Simulation summary

| Compound | Symmetry | Functional | First-neighbor distance r(O–O) [Å] | Minimum Se–O interatomic distance [Å] | Minimum Cu–O interatomic distance [Å] |
|---|---|---|---|---|---|
| Cu(O2)(SeO3) | P2_12_12_1, no. 19 | DFT-r2SCAN | 1.22 | 1.71 | 1.85 |